Calculations on a single Cu adatom on Cu(111) with a 3:1 Cu:Ir mixed surface layer with r2SCAN+rVV10 (remark: the added element's arrangement is assumed) yield a closest Cu separation at the diffusion saddle point (lowest-barrier hop) of 2.32 angstrom, a height h at the TS of the most favorable hop, above the top atom of the clean surface of 1.75 angstrom, a Bader charge at the transition state for the most favourable hop of 0.16 e and a magnitude of the Hirshfeld atomic spin population N↑ − N↓ of the adatom at the easiest hop's saddle point of 0.00 Bohr magnetons.